We ran B3LYP-D4/C-PCM on the second transition state in the aqueous cleavage of the Si-N bond of Si(NH2)2-NH in the ring Si(NH2)2NH(SiH2NH)2 (a cluster model of silicon nitride) by HF (3 further explicit waters, etchant at 1 mol/L, associative path; at this point: H transfer) and found that its Si(central)–N(leaving) bond length is 1.744 Å and its imaginary-mode frequency νi (magnitude) is 226 cm⁻¹.